BiSbNb2O8 (space group Cm, no. 8), 2/2 SL by r2SCAN → calculated energy gap 2.4 eV
Hf2Ti2Te3Se3 (space group P-1, no. 2), 2/2 SL by r2SCAN → calculated energy gap 0.0 eV
Zr4MnFeZn2 (space group P4/mmm, no. 123), 1/1 SL by PBEsol → calculated energy gap 0.0 eV
Co2LiGe (space group Fm-3m, no. 225) by PBEsol → calculated energy gap 0.0 eV